Simulation summary

beta-Si$_3$N$_4$ [P6$_3$/m], N-site Sb, defect charge 0, N site with CN = 3, host d(N–Si) = 1.73–1.74 Å by r²SCAN (remark: leaves out electrons in basins with no nucleus) => mean Bader charge per atom for 2 N atoms lying 3.3 Å from the defect center -2.31 e, atoms-in-molecules (AIM) charge of one nitrogen atom 3.6 Å from the defect's center -2.31 e, atoms-in-molecules (AIM) charge of one silicon atom 3.7 Å from the defect's center 3.09 e, atoms-in-molecules (AIM) charge of one silicon atom 4.3 Å from the defect's center 3.09 e, atoms-in-molecules (AIM) charge of one nitrogen atom 4.7 Å from the defect's center -2.31 e